DFT results

N on O's site near the interface of amorphous Al2O3 on amorphous InGaZnO4, 2.7 Å into the amorphous InGaZnO4 from interface 2 by TASK (remark: one site in one model; includes a wider rearrangement of the stack; the same calculation in HSE06 missed its lab check) → Et − Ev (+2/-1), a-InGaZnO4 1.02 eV
an O vacancy with added 2 H near the interface of amorphous SiO2 on amorphous InGaZnO4 (model 2), 1.3 Å into the amorphous InGaZnO4 from interface 2 by TASK (remark: one site in one model; one charge is only metastable; the glass itself may hold the carrier; the passivant doesn't stay bonded at the defect; the same calculation in HSE06 missed its lab check) → Et − Ev (+2/+1), a-InGaZnO4 3.40 eV